Simulation summary

Task: estimate the DFT-r2SCAN result for Ti$_4$PSe$_5$ in C2/m.
Answer: unscreened plasma frequency 2.31 eV, √⟨v_F²⟩ 3.02 ×10⁵ m/s, bulk resistivity × electron mean free path 29.9 ×10⁻¹⁶ Ω m², ħω_p,min 1.35 eV, max. plasma freq. 2.96 eV and ρ × λ (best axis) 18.9 ×10⁻¹⁶ Ω m²

Q: What does DFT-r2SCAN give for IrPdZnAl in P4mm?
A: The unscreened plasma frequency is 5.59 eV, the √⟨v_F²⟩ is 8.98 ×10⁵ m/s, the bulk resistivity × electron mean free path is 15.0 ×10⁻¹⁶ Ω m², the ħω_p,min is 4.72 eV, the max. plasma freq. is 5.98 eV and the ρ × λ (best axis) is 13.0 ×10⁻¹⁶ Ω m².

Q: What does DFT-r2SCAN give for YGaSi in P6$_3$/mmc?
A: The unscreened plasma frequency is 2.76 eV, the √⟨v_F²⟩ is 5.50 ×10⁵ m/s, the bulk resistivity × electron mean free path is 37.9 ×10⁻¹⁶ Ω m², the ħω_p,min is 2.37 eV, the max. plasma freq. is 2.93 eV and the ρ × λ (best axis) is 34.7 ×10⁻¹⁶ Ω m².

Task: estimate the DFT-r2SCAN result for Mg2Pt3Ga5 in Cmc21.
Answer: unscreened plasma frequency 4.05 eV, √⟨v_F²⟩ 4.86 ×10⁵ m/s, bulk resistivity × electron mean free path 16.4 ×10⁻¹⁶ Ω m², ħω_p,min 3.41 eV, max. plasma freq. 5.06 eV and ρ × λ (best axis) 11.2 ×10⁻¹⁶ Ω m²

Q: What does DFT-r2SCAN give for Zr$_2$Nb$_2$Au in I4/mmm?
A: The unscreened plasma frequency is 4.34 eV, the √⟨v_F²⟩ is 4.08 ×10⁵ m/s, the bulk resistivity × electron mean free path is 11.2 ×10⁻¹⁶ Ω m², the ħω_p,min is 3.50 eV, the max. plasma freq. is 4.70 eV and the ρ × λ (best axis) is 9.41 ×10⁻¹⁶ Ω m².

Q: What does DFT-r2SCAN give for LaPd$_3$Al$_5$ in Cmcm?
A: The unscreened plasma frequency is 4.04 eV, the √⟨v_F²⟩ is 5.38 ×10⁵ m/s, the bulk resistivity × electron mean free path is 17.6 ×10⁻¹⁶ Ω m², the ħω_p,min is 2.69 eV, the max. plasma freq. is 5.18 eV and the ρ × λ (best axis) is 11.6 ×10⁻¹⁶ Ω m².

Task: estimate the DFT-r2SCAN result for manganese aluminum in Pmma.
Answer: unscreened plasma frequency 2.28 eV, √⟨v_F²⟩ 2.76 ×10⁵ m/s, bulk resistivity × electron mean free path 28.4 ×10⁻¹⁶ Ω m², ħω_p,min 2.24 eV, max. plasma freq. 2.35 eV and ρ × λ (best axis) 27.6 ×10⁻¹⁶ Ω m²

Q: What does DFT-r2SCAN give for La$_5$Pt$_2$ in C2/c?
A: The unscreened plasma frequency is 1.81 eV, the √⟨v_F²⟩ is 1.87 ×10⁵ m/s, the bulk resistivity × electron mean free path is 30.5 ×10⁻¹⁶ Ω m², the ħω_p,min is 1.71 eV, the max. plasma freq. is 1.90 eV and the ρ × λ (best axis) is 27.7 ×10⁻¹⁶ Ω m².

Q: What does r2SCAN+rVV10 give for AuSe$_2$Br in Cm?
A: The unscreened plasma frequency is 0.58 eV, the √⟨v_F²⟩ is 2.70 ×10⁵ m/s, the bulk resistivity × electron mean free path is 460 ×10⁻¹⁶ Ω m², the ħω_p,min is 0.24 eV, the max. plasma freq. is 0.75 eV and the ρ × λ (best axis) is 328 ×10⁻¹⁶ Ω m².

Task: estimate the r2SCAN+rVV10 result for Sr$_4$Se$_3$ in R$\bar{3}$m.
Answer: unscreened plasma frequency 1.09 eV, √⟨v_F²⟩ 2.78 ×10⁵ m/s, bulk resistivity × electron mean free path 120 ×10⁻¹⁶ Ω m², ħω_p,min 0.51 eV, max. plasma freq. 1.29 eV and ρ × λ (best axis) 86.6 ×10⁻¹⁶ Ω m²

Q: What does DFT-r2SCAN give for HfZrPd in P4/nmm?
A: The unscreened plasma frequency is 4.50 eV, the √⟨v_F²⟩ is 5.07 ×10⁵ m/s, the bulk resistivity × electron mean free path is 12.9 ×10⁻¹⁶ Ω m², the ħω_p,min is 3.96 eV, the max. plasma freq. is 4.75 eV and the ρ × λ (best axis) is 11.8 ×10⁻¹⁶ Ω m².

Q: What does DFT-r2SCAN give for LaMnAs2 in P4/nmm?
A: The unscreened plasma frequency is 3.36 eV, the √⟨v_F²⟩ is 5.26 ×10⁵ m/s, the bulk resistivity × electron mean free path is 27.5 ×10⁻¹⁶ Ω m², the ħω_p,min is 0.89 eV, the max. plasma freq. is 4.06 eV and the ρ × λ (best axis) is 19.3 ×10⁻¹⁶ Ω m².

Task: estimate the DFT-r2SCAN result for Ag$_2$Au$_6$In in C2/m.
Answer: unscreened plasma frequency 7.23 eV, √⟨v_F²⟩ 11.6 ×10⁵ m/s, bulk resistivity × electron mean free path 11.4 ×10⁻¹⁶ Ω m², ħω_p,min 6.55 eV, max. plasma freq. 7.75 eV and ρ × λ (best axis) 10.0 ×10⁻¹⁶ Ω m²

Q: What does DFT-r2SCAN give for HfCoGe2 in P4/nmm?
A: The unscreened plasma frequency is 3.69 eV, the √⟨v_F²⟩ is 4.50 ×10⁵ m/s, the bulk resistivity × electron mean free path is 17.8 ×10⁻¹⁶ Ω m², the ħω_p,min is 3.26 eV, the max. plasma freq. is 3.88 eV and the ρ × λ (best axis) is 16.4 ×10⁻¹⁶ Ω m².

Task: estimate the r2SCAN+rVV10 result for Ba$_3$Au$_2$As$_4$ in C2/m.
Answer: unscreened plasma frequency 1.57 eV, √⟨v_F²⟩ 5.42 ×10⁵ m/s, bulk resistivity × electron mean free path 121 ×10⁻¹⁶ Ω m², ħω_p,min 0.46 eV, max. plasma freq. 2.03 eV and ρ × λ (best axis) 75.1 ×10⁻¹⁶ Ω m²

Q: What does DFT-r2SCAN give for BaPt$_2$SnAs in P2$_1$/m?
A: The unscreened plasma frequency is 4.04 eV, the √⟨v_F²⟩ is 6.10 ×10⁵ m/s, the bulk resistivity × electron mean free path is 19.9 ×10⁻¹⁶ Ω m², the ħω_p,min is 2.32 eV, the max. plasma freq. is 4.94 eV and the ρ × λ (best axis) is 13.6 ×10⁻¹⁶ Ω m².

Task: estimate the DFT-r2SCAN result for CuZn5Ga in C2/c.
Answer: unscreened plasma frequency 6.29 eV, √⟨v_F²⟩ 10.4 ×10⁵ m/s, bulk resistivity × electron mean free path 13.7 ×10⁻¹⁶ Ω m², ħω_p,min 5.21 eV, max. plasma freq. 7.16 eV and ρ × λ (best axis) 11.0 ×10⁻¹⁶ Ω m²

Task: estimate the DFT-r2SCAN result for TiPd4Cu in C2/m.
Answer: unscreened plasma frequency 4.03 eV, √⟨v_F²⟩ 4.74 ×10⁵ m/s, bulk resistivity × electron mean free path 15.4 ×10⁻¹⁶ Ω m², ħω_p,min 3.25 eV, max. plasma freq. 4.81 eV and ρ × λ (best axis) 12.1 ×10⁻¹⁶ Ω m²

Q: What does DFT-r2SCAN give for Mg$_{15}$Al in P$\bar{6}$m2?
A: The unscreened plasma frequency is 5.94 eV, the √⟨v_F²⟩ is 8.89 ×10⁵ m/s, the bulk resistivity × electron mean free path is 13.2 ×10⁻¹⁶ Ω m², the ħω_p,min is 5.91 eV, the max. plasma freq. is 6.00 eV and the ρ × λ (best axis) is 13.1 ×10⁻¹⁶ Ω m².

Q: What does DFT-r2SCAN give for Cu$_7$S$_4$ in Pnma?
A: The unscreened plasma frequency is 1.82 eV, the √⟨v_F²⟩ is 2.22 ×10⁵ m/s, the bulk resistivity × electron mean free path is 35.3 ×10⁻¹⁶ Ω m², the ħω_p,min is 1.09 eV, the max. plasma freq. is 2.62 eV and the ρ × λ (best axis) is 17.5 ×10⁻¹⁶ Ω m².

Q: What does DFT-r2SCAN give for CuAuIn$_2$ in Amm2?
A: The unscreened plasma frequency is 7.88 eV, the √⟨v_F²⟩ is 12.2 ×10⁵ m/s, the bulk resistivity × electron mean free path is 9.94 ×10⁻¹⁶ Ω m², the ħω_p,min is 7.65 eV, the max. plasma freq. is 8.23 eV and the ρ × λ (best axis) is 9.08 ×10⁻¹⁶ Ω m².

Q: What does DFT-r2SCAN give for Mn$_2$Pt$_9$In in P4/mmm?
A: The unscreened plasma frequency is 4.67 eV, the √⟨v_F²⟩ is 4.04 ×10⁵ m/s, the bulk resistivity × electron mean free path is 10.3 ×10⁻¹⁶ Ω m², the ħω_p,min is 4.17 eV, the max. plasma freq. is 4.91 eV and the ρ × λ (best axis) is 9.40 ×10⁻¹⁶ Ω m².

Q: What does DFT-r2SCAN give for Zr$_2$Ni$_2$Al in P4/mbm?
A: The unscreened plasma frequency is 3.57 eV, the √⟨v_F²⟩ is 3.69 ×10⁵ m/s, the bulk resistivity × electron mean free path is 15.1 ×10⁻¹⁶ Ω m², the ħω_p,min is 2.60 eV, the max. plasma freq. is 4.97 eV and the ρ × λ (best axis) is 8.28 ×10⁻¹⁶ Ω m².

Task: estimate the DFT-r2SCAN result for CrCoH in Pmma.
Answer: unscreened plasma frequency 2.72 eV, √⟨v_F²⟩ 2.82 ×10⁵ m/s, bulk resistivity × electron mean free path 19.4 ×10⁻¹⁶ Ω m², ħω_p,min 2.39 eV, max. plasma freq. 3.01 eV and ρ × λ (best axis) 16.1 ×10⁻¹⁶ Ω m²

Q: What does DFT-r2SCAN give for Y$_4$Pt$_3$Cu in Pm?
A: The unscreened plasma frequency is 3.37 eV, the √⟨v_F²⟩ is 3.95 ×10⁵ m/s, the bulk resistivity × electron mean free path is 18.1 ×10⁻¹⁶ Ω m², the ħω_p,min is 2.71 eV, the max. plasma freq. is 3.75 eV and the ρ × λ (best axis) is 14.9 ×10⁻¹⁶ Ω m².

Task: estimate the DFT-r2SCAN result for Sr3Ir2Sn2 in Pbcm.
Answer: unscreened plasma frequency 1.75 eV, √⟨v_F²⟩ 2.91 ×10⁵ m/s, bulk resistivity × electron mean free path 50.2 ×10⁻¹⁶ Ω m², ħω_p,min 1.08 eV, max. plasma freq. 2.15 eV and ρ × λ (best axis) 36.2 ×10⁻¹⁶ Ω m²

Task: estimate the DFT-r2SCAN result for Sr$_2$Pd$_4$AlSn$_3$ in P$\bar{4}$m2.
Answer: unscreened plasma frequency 4.85 eV, √⟨v_F²⟩ 6.26 ×10⁵ m/s, bulk resistivity × electron mean free path 13.5 ×10⁻¹⁶ Ω m², ħω_p,min 3.90 eV, max. plasma freq. 5.26 eV and ρ × λ (best axis) 11.1 ×10⁻¹⁶ Ω m²

Task: estimate the DFT-r2SCAN result for YPdAl in P2$_1$/m.
Answer: unscreened plasma frequency 2.96 eV, √⟨v_F²⟩ 3.67 ×10⁵ m/s, bulk resistivity × electron mean free path 22.1 ×10⁻¹⁶ Ω m², ħω_p,min 1.89 eV, max. plasma freq. 4.25 eV and ρ × λ (best axis) 10.9 ×10⁻¹⁶ Ω m²

Q: What does DFT-r2SCAN give for Y$_5$In in P4/mmm?
A: The unscreened plasma frequency is 2.96 eV, the √⟨v_F²⟩ is 3.68 ×10⁵ m/s, the bulk resistivity × electron mean free path is 21.3 ×10⁻¹⁶ Ω m², the ħω_p,min is 1.09 eV, the max. plasma freq. is 3.54 eV and the ρ × λ (best axis) is 15.0 ×10⁻¹⁶ Ω m².

Task: estimate the DFT-r2SCAN result for Ti4MoC4 in I4/m.
Answer: unscreened plasma frequency 3.79 eV, √⟨v_F²⟩ 3.91 ×10⁵ m/s, bulk resistivity × electron mean free path 14.1 ×10⁻¹⁶ Ω m², ħω_p,min 3.58 eV, max. plasma freq. 4.19 eV and ρ × λ (best axis) 10.6 ×10⁻¹⁶ Ω m²

Task: estimate the DFT-r2SCAN result for BaMg$_6$In$_6$ in Immm.
Answer: unscreened plasma frequency 4.52 eV, √⟨v_F²⟩ 7.72 ×10⁵ m/s, bulk resistivity × electron mean free path 19.8 ×10⁻¹⁶ Ω m², ħω_p,min 3.94 eV, max. plasma freq. 5.00 eV and ρ × λ (best axis) 16.1 ×10⁻¹⁶ Ω m²

Q: What does DFT-r2SCAN give for Fe$_2$NbIn in P4/mmm?
A: The unscreened plasma frequency is 2.48 eV, the √⟨v_F²⟩ is 2.63 ×10⁵ m/s, the bulk resistivity × electron mean free path is 23.8 ×10⁻¹⁶ Ω m², the ħω_p,min is 2.27 eV, the max. plasma freq. is 2.85 eV and the ρ × λ (best axis) is 19.4 ×10⁻¹⁶ Ω m².